When ScBa2TaO6 (space group Pmm2) is calculated with PBEsol (remark: doubtful), the electron band mass is 0.47 m_e.

We ran PBE+D3+SOC on matlockite-type SrFBr (space group P4/nmm, No. 129) and found that its electron band mass is 0.52 m_e.

When α-cristobalite-like carbon dioxide is calculated with GLLB-SC (remark: doubtful), the electron band mass is 1.24 m_e.

We ran r2SCAN on Rb5CuSe3 (space group P-62m) (+2% biaxial strain in the (11-20) plane) and found that its electron band mass is 0.28 m_e.

When Pb3ZnSe4 (space group P3m1) is calculated with PBEsol, the electron band mass is 0.44 m_e.

When ordered AgGa₀.₅Al₀.₅O₂ (space group P-3m1, No. 164) is calculated with PBEsol, the electron band mass is 0.40 m_e.

We ran PBE on baddeleyite (zirconium dioxide) (+1.6% biaxial strain in the (100) plane) and found that its electron band mass is 1.45 m_e.

We ran PBEsol on ScIn₂BN₄ (space group P3m1, No. 156) and found that its electron band mass is 0.13 m_e.

When Tl₃ClBr₂ (space group P-6m2, No. 187) (+2.4% biaxial strain in the (0001) plane, other dimensions held) is calculated with PBEsol, the electron band mass is 0.30 m_e.

We ran PBE on Ti₃GeO₈ (space group Cmmm, No. 65) (+2.4% biaxial strain in the (010) plane) and found that its electron band mass is 0.88 m_e.

We ran PBEsol on LuYSi₂O₇ (space group C2/c, No. 15) and found that its electron band mass is 0.48 m_e.

When Pd₃Nb₂S₈ (space group Pbam, No. 55) is calculated with BLYP (remark: doubtful), the electron band mass is 0.73 m_e.

When Li2Bi2Se3S (space group Imm2) is calculated with PBE, the electron band mass is 0.10 m_e.

We ran PBEsol on BaSrZrPbO₆ (space group F-43m, No. 216) and found that its electron band mass is 0.37 m_e.

We ran PBE on high-temperature tetragonal niobium oxyphosphate (+6.75% shear strain between [001] and [100]) and found that its electron band mass is 1.73 m_e.

We ran PBEsol on LaSbSc₂O₆ (space group R32, No. 155) (at 12 GPa) and found that its electron band mass is 0.39 m_e.

We ran PBEsol on Rh2O3 (space group R-3c) (+1% biaxial strain in the (0001) plane) and found that its electron band mass is 2.29 m_e.

We ran r2SCAN on rutile (titanium dioxide) (+4.5% shear strain between [001] and [100]) (remark: doubtful) and found that its electron band mass is 0.86 m_e. Experiment gives unstrained TiO2 (anatase, I41/amd) an electron mass of 1 m_e (approximate).

We ran PBE on Pb₃S₂Se (space group P3m1, No. 156) and found that its electron band mass is 0.43 m_e.

When ordered Cd₀.₅Mg₀.₅Te (space group P3m1, No. 156) is calculated with LDA, the electron band mass is 0.11 m_e.

We ran r2SCAN+rVV10 on ordered Hf₀.₅Zr₀.₅GeO₄ (space group I-4m2, No. 119) and found that its electron band mass is 0.52 m_e.

When KMgLuN2 (space group P-4m2) (at 3 GPa) is calculated with mBJ, the electron band mass is 0.43 m_e.

We ran PBE on YSc₅In₂N₈ (space group R3m, No. 160) (+4.5% uniaxial strain along [11-20]) (remark: doubtful) and found that its electron band mass is 0.58 m_e.

We ran PBE on BaSrTi2O6 (space group P4/mmm) (on the lattice of BaSrHf2O6) and found that its electron band mass is 0.65 m_e.